Simulation summary

HSE06 ΔSCF predicts that an O atom (bonded to 2 Si at 1.62 Å with an angle of 132°; 3.3 Å from the defect's centre; 2.4 Å into the amorphous SiO2 from the interface) at a Si dangling bond (backed by three Si, a centre of the Pb family) with added F (charge 0; 0.1 Å into the Si0.75Ge0.25 from the interface) in a stack of SiO2 on Si0.75Ge0.25(110) strained to Si (remark: atoms' shifts narrowly missed their lab check; one small model of the interface) has an O 1s core-level shift (CLS) referenced to the same atom in the defect-free cell of -0.08 eV.

HSE06 ΔSCF on r2SCAN+rVV10 geometries gives a Si atom (in C3H9Si; bonded to 3 C, and to O of the surface) of reacted SiMe3Cl (split into C3H9Si (on O) and Cl (on Hf)) on bare amorphous HfO2 (coverage 0.84 per nm²) (remark: its lab check passed, but had no case like this; one small patch, and a learned potential made the glass; other products may be lower) a Si 2p3/2 BE (vs. E_vac of the adsorbate-free surface, one-point calibration to experiment) of 106.00 eV.